Computed values

unsupported (001) nanosheet comprising 3 cationic layers of orthorhombic Pca21-Hf₀.₅Zr₀.₅O₂, c-axis polarization, plane-by-plane Hf/Zr alternation, 1×2 surface supercell, 1 extra O²⁻ on the positive surface and as many missing from the negative surface per 53 Å² by r²SCAN+rVV10 (remark: not checked against measurements; it may have no barrier to the lower form; only metastable) -> average bond length in cation layer 1 from the positive polar surface 2.045 Å, average bond length in cation layer 2 from the positive polar surface 2.127 Å, average bond length in cation layer 3 from the positive polar surface 2.074 Å